When SnTiO₄ (P-42₁m) (2 + 2 superlattice) is calculated with rigid-ion Morse (force field), the volume is 11 Å³/atom.

We ran DFT-PBEsol on PbSnMn₃V₃ (P3m1) (2 + 2 superlattice) and found that its volume is 14 Å³/atom.

We ran MACE-MPA-0 (machine-learned potential) on WZrN₂ (P-6m2) and found that its volume is 11 Å³/atom.

We ran PET-OMAD-S (machine-learned potential) on TaAsP (P2/c) (2 + 2 superlattice) and found that its volume is 17 Å³/atom.

When PtCd2Zn (Pmm2) is calculated with PET-MAD-S 1.6 (machine-learned potential), the volume is 17 Å³/atom.

When KNaLi2Cl2I2 (R3m) (1 + 1 superlattice) is calculated with PBE+D3, the volume is 27 Å³/atom.

We ran DFT-PBEsol on InAlTi₄N₂ (P-3m1) (2 + 2 superlattice) and found that its volume is 13 Å³/atom.

We ran PET-OMat-S (machine-learned potential) on PdPt₃Ge₄ (Pm) and found that its volume is 17 Å³/atom.